Calculated properties

rev-vdW-DF2 gives atomic hydrogen adsorbed on iridium (211) with hydrogen preadsorbed at 5.5 atoms/nm² (A = 1.82 nm²) a net Bader charge on the adsorbate of -0.08 e, a work function change on adsorption of -0.02 eV and a highest harmonic wavenumber of the adsorbate of 1428 cm-1.
rev-vdW-DF2 gives CHCHCH(ads) on Si-terminated WSi<sub>2</sub>(112), tetragonal phase a net Bader charge on the adsorbate of -1.59 e, a work function change on adsorption (one adsorbate per 1.24 nm²) of -0.23 eV and a highest harmonic wavenumber of the adsorbate of 3044 cm-1.
rev-vdW-DF2 gives Ru(0001) with adsorbed Ru(C<sub>2</sub>H<sub>4</sub>)Cl<sub>3</sub> (remark: some starts fell apart, so it may be short-lived) a net Bader charge on the adsorbate of -1.23 e, a work function change on adsorption (one adsorbate per 1.02 nm²) of -0.51 eV and a highest harmonic wavenumber of the adsorbate of 2964 cm-1.
rev-vdW-DF2 gives CH<sub>3</sub> on Mo(110) with preadsorbed ethylbenzene (1.7 molecules/nm²) (1.75 nm² cell, PhEt: ethylbenzene) (remark: the search may have missed a lower arrangement of the layer) a net Bader charge on the adsorbate of -0.55 e, a work function change on adsorption of -0.05 eV and a highest harmonic wavenumber of the adsorbate of 2849 cm-1.
r²SCAN+rVV10 gives SiMe4 adsorbed on a free monolayer of MoS2, with one top S in 16 missing (not dissociated, surface concentration 0.72E14 cm-2) a net Bader charge on the adsorbate of -0.01 e and a vacuum level shift on adsorption of -0.05 eV.
r²SCAN+rVV10 gives NH<sub>3</sub> on amorphous SiO<sub>2</sub> bearing 4.1 nm⁻² F (not dissociated, surface concentration 0.69E14 cm-2) (remark: one small patch, and a learned potential made the glass; the surface is metastable, as it has a lower form) a net Bader charge on the adsorbate of 0.07 e and a vacuum level shift on adsorption of -0.81 eV.
r²SCAN+rVV10 gives Hf(NMe2)4 adsorbed on bare monoclinic HfO2(001) (not dissociated, surface concentration 0.95E14 cm-2) (remark: partly dissociated, with a bond stretched by over 18%; the clean slab may have lower forms) a net Bader charge on the adsorbate of 0.17 e and a vacuum level shift on adsorption of -1.02 eV.
rev-vdW-DF2 gives HCN adsorbed on Rh(111) precovered with 2.0 CN per nm² (1.01 nm² cell) a net Bader charge on the adsorbate of -0.44 e, a work function change on adsorption of -0.16 eV and a highest harmonic wavenumber of the adsorbate of 2990 cm-1.